Calculated properties

PET-OMAD-S (machine-learned potential) run on Al2NP in P3m1 finished: modulus of rigidity (Hill average) = 45.01 GPa, Hill-averaged Young's modulus = 118.8 GPa, single-crystal elastic constant C11 = 166.2 GPa, single-crystal elastic constant C12 = 75.66 GPa, single-crystal elastic constant C13 = 64.65 GPa, single-crystal elastic constant C33 = 263.1 GPa